DFT results

| formula | space group | method | result |
|---|---|---|---|
| CaMn₂O₄ marokite | - | r2SCAN+U | mean atoms-in-molecules (AIM) basin volume for Ca 10.8 Å³; mean atoms-in-molecules (AIM) basin volume for Mn 8.3 Å³; mean atoms-in-molecules (AIM) basin volume for O 12.3 Å³ |
| triclinic Ta₆S | P1̄, triclinic | DFT (r2SCAN) | mean imaginary dielectric constant ε₂ due to interband transitions at wavelengths of 800 to 2500 nm 44 |
| C6H9N3O2 | P212121 | r2SCAN+rVV10 | per-atom electron population of the occupied C(2p) states 2.6; DOS-weighted average of E − E_VBM over occupied C 2p states -5.35 eV; per-atom electron population of the occupied H(1s) states 0.6; DOS-weighted average of E − E_VBM over occupied H 1s states -6.67 eV; per-atom electron population of the occupied O(2p) states 4.7; DOS-weighted average of E − E_VBM over occupied O 2p states -3.08 eV |
| Rb3CrNp3Se8 | R-3m | r2SCAN+rVV10 | μ0M 0.34 T; spin polarization at EF 100 % |
| orthorhombic La₄Ga₃Ge | Pmm2, orthorhombic | DFT (r2SCAN) | per-atom electron population of the occupied La(5d) states 2.1; mean energy of the filled lanthanum 5d states measured from the Fermi level -1.47 eV; per-atom electron population of the occupied La(4f) states 0.1; mean energy of the filled lanthanum 4f states measured from the Fermi level -1.08 eV; per-atom electron population of the occupied Ga(4s) states 1.1; mean energy of the filled gallium 4s states measured from the Fermi level -5.80 eV |
| tetragonal Sr₂Pt₄Zn₃In | P4̄m2, tetragonal | DFT (r2SCAN) | N(EF) with SOC 0.34 per eV per atom |
| monoclinic La₄IrSeS₂ | P2/m, monoclinic | r2SCAN+rVV10 | N(EF) with SOC 0.59 per eV per atom |
| Pd7Zn | Fm-3m | DFT (r2SCAN) | unscreened Drude plasma energy 6.15 eV; localised surface plasmon Q factor (−ε1/ε2) for 633 nm light 0.94; opaque-surface solar absorptance α_sol 26 %; light transmittance τv of a 10 nm layer 27 %; mean imaginary dielectric constant ε₂ due to interband transitions at wavelengths of 800 to 2500 nm 42 |